With DFT-PBEsol, we obtain for the band of the O-H stretch of hydrogen-bonded OH bonded to Si (the lower in wavenumber of 2 such; one mode per cell) at the reacting site after the step O-Hf(C5H5)(NMe2)2* → O-HfH(C5H5)(NMe2)* + MeN=CH2 (earlier: HfCp(NMe2)3 binds at O-H and loses NMe2 as HNMe2) on hydroxylated α-cristobalite SiO<sub>2</sub>(101) (single silanols, 4.9 OH/nm²) (supercell cross-section 1.6 nm²) (remark: not checked against measurements; the product may have lower forms; rough, from few k-points) an in-plane infrared intensity I<sub>x</sub> + I<sub>y</sub> per cell of 850 km/mol.